{"formula": "Pca2₁ Hf₀.₅Zr₀.₅O₂ with Mg on 6.25% and Ta on 12.5% of the cation sites", "case": "unstressed, disorder represented by a single Hf₁₃Zr₁₃Ta₄Mg₂O₆₄ quasirandom cell", "xc": "DFT (LDA)", "remark": "not checked against measurements", "Hill bulk modulus [GPa]": 218, "Hill shear modulus [GPa]": 109}
{"formula": "S-substituted polar orthorhombic HfO₂ (Pca2_1) with S on 3.12% of the anion sites", "case": "unstrained Hf₃₂O₆₂S₂ supercell", "xc": "DFT (r2SCAN)", "remark": "not checked against measurements", "Hill bulk modulus [GPa]": 212, "Hill shear modulus [GPa]": 110}